DFT results

Crystal, Symmetry, Method, Remark, Mixing enthalpy with respect to Cm NbW2S6 and Cm NbMo2S6 [meV atom⁻¹]
niobium molybdenum tungsten sulfide NbMoWS6, P1, vdW-DF, doubtful: it includes the strain energy of another functional's geometry, -1.912